Calculated properties

compound  system  theory  remark  result
F-terminated α-Al2O3(0001) (10.2 F/nm²)  ligand transfer F* + Sn(acac)2 → acac* + SnF(acac), which hands acac to a top Al atom (originally bonded to 2 O and 2 F), in-plane supercell area: 1.37 nm2  HSE06-D3(BJ)//r2SCAN+rVV10  not checked against measurements; the starting site has a lower form  adsorption energy before reaction (negative if bound) -0.57 eV; reaction energy from the separated reactants to the separated products -1.47 eV; energy of reaction from the isolated reactants to the adsorbed products, without desorption -2.45 eV; energy change on desorption of the gaseous product 0.97 eV
fluorinated bixbyite In2O3(111), with 3.4 F per nm²  ligand transfer F* + Al(CH3)3 → CH3* + AlF(CH3)2, which hands CH3 to a top In atom (originally bonded to 3 O and 3 F; already with 1 CH3 in place of as many F), 1.78 nm² cell  r2SCAN+rVV10  not checked against measurements; the reagent may bind far more strongly at the surface's O  adsorption energy before reaction (negative if bound) -1.72 eV
hydrogen-terminated Si(111) surface  reaction SnCl2(g) + H* → SnHCl2* (insertion in a surface bond) at a surface Si atom, computational cell spanning 1.15 nm^2  HSE06-D3(BJ)//r2SCAN+rVV10  not checked against measurements  reactant adsorption energy (negative if bound) -0.66 eV; reaction energy relative to the separated reactants -0.70 eV
AlN(10-10), with one NH2 on each top Al and one H on each top N  reaction NH2* + H2O2 → OOH* + NH3 (surface group's replacement), 0.93 nm² cell  HSE06-D3(BJ)//r2SCAN+rVV10  not checked against measurements  reactant adsorption energy (negative if bound) -0.76 eV; reaction energy ΔE at the best site sampled, with reactants and products at infinite separation -0.87 eV
α-cristobalite SiO2(101) surface with 4.9 single silanol groups/nm²  reaction O-Pd(acac)* + H2 → O-PdH* + Hacac (co-reactant's ligand exchange; following O-H* + Pd(acac)2 → O-Pd(acac)* + Hacac; the grafted Pd is bonded to one O and one OH of the surface), computational cell spanning 1.63 nm^2  r2SCAN+rVV10  not checked against measurements  reactant adsorption energy (negative if bound) -0.09 eV; reaction energy from separated reactants to separated products 1.21 eV; E(adsorbed products before desorption) − E(separated reactants) 0.17 eV; energy required to desorb the gaseous product 1.04 eV
hydrogen-terminated germanium (110) with one Ge-H bond per top-layer atom  etch step F2(g) → 2 F (together on the site's own Ge), with the surface's Ge-Ge (the named bond) and Ge-F parted, and Ge-F formed (the first reaction of F2 near the Ge-Ge back bond of (*Ge)(*GeH)2GeF), lateral cell size: 1.36 nm²  HSE06-D3(BJ)//r2SCAN+rVV10 with a ωB97M-V cluster correction  not checked against measurements; its electronic state is in doubt  reactant adsorption energy (negative if bound) -0.04 eV
hydroxylated wurtzite ZnO(0001) with 5.6 bridging OH/nm²  reaction O-SnMe3* + H2O → O-SnMe2(OH)* + CH4 (co-reactant's ligand exchange; following O-H* + SnMe4 → O-SnMe3* + CH4; the grafted Sn is bonded to one O of the surface), 1.08 nm² simulation cell  HSE06-D3(BJ)//r2SCAN+rVV10  not checked against measurements; the polar slab has an unscreened field  adsorption energy before reaction (negative if bound) -1.25 eV; reaction energy from separated reactants to separated products -1.13 eV; overall reaction energy at the best site found, separated reactants to separated products -1.19 eV; energy of reaction from isolated reactants to adsorbed products, before any product desorbs -1.29 eV; ΔE_des of the gaseous product 0.16 eV
unpassivated GaN(10-10) surface  etch step *GaBr + HBr(g) → *GaBr-Br + H (on 1 N), where Br is shared with Ga (HBr splitting its H-Br bond; once the site has reacted with 1 HBr), lateral cell size: 0.99 nm²  RPBE//r2SCAN+rVV10  not checked against measurements  reactant adsorption energy (negative if bound) -0.21 eV
H/InN(000-1)  reaction Ga(C2H5)3(g) + H* → Ga(C2H5)2* + C2H6(g) (exchange with a surface group; the molecule's C atom bonds to the surface group's H atom, and the rest of the molecule stays on the surface) at a surface N atom, θ_H = 0.75 ML, cell area 1.30 nm²  RPBE//r2SCAN+rVV10  not checked against measurements  adsorption energy before reaction (negative if bound) -0.24 eV; reaction energy from separated reactants to separated products -0.24 eV; energy of reaction from isolated reactants to adsorbed products, before any product desorbs -0.08 eV; ΔE_des of the gaseous product -0.16 eV
β-Si3N4(0001) terminated with 6.0 NH2 and 6.0 NH groups per nm²  reaction N-H* + GeH4 → N-GeH3* + H2 (first ligand exchange), computational cell spanning 1.50 nm^2  rev-vdW-DF2//r2SCAN+rVV10  not checked against measurements  reactant adsorption energy (negative if bound) -0.19 eV; reaction energy from separated reactants to separated products -0.02 eV; E(adsorbed products before desorption) − E(separated reactants) -0.08 eV; energy required to desorb the gaseous product 0.06 eV
bare diamond(100) surface in its (2×1) symmetric-dimer reconstruction  etch step NF3(g) → F (on 1 C) + NF2 (near the surface, with no covalent bond to it) (NF3 breaking its N-F bond), lateral cell size: 1.01 nm²  rev-vdW-DF2//r2SCAN+rVV10  not checked against measurements; its electronic state is in doubt; r2SCAN+rVV10's magnetism here may be an artefact  reactant adsorption energy (negative if bound) -0.15 eV
clean (-111) face of m-HfO2  reaction SiH4 → SiH3* + H* (dissociative adsorption), computational cell spanning 1.31 nm^2  HSE06-D3(BJ)//r2SCAN+rVV10  not checked against measurements  reactant adsorption energy (negative if bound) -0.93 eV; reaction energy relative to the separated reactants -0.94 eV; reaction energy from the separated reactants to the product, at the best site found -1.07 eV